Computed values

Task: estimate the r2SCAN+rVV10 result for the band of the antisymmetric deformation of CH3 bonded to C (mixed with the bend of CH bonded to two C and Ru; 3 modes per cell) at the reacting site before the step O-H* + O-Ru(EtCp)* → (O)2Ru* + EtCpH (earlier: Ru(EtCp)(dmpd) binds at O-H and loses dmpd as Hdmpd; dmpd = 2,4-dimethylpentadienyl) on a-SiO2 with 4.1 surface OH sites per nm² (computational cell 1.5 nm² in area) (remark: one small patch, and a learned potential made the glass).
Answer: assigned motion's contribution to the vibrational band 50 %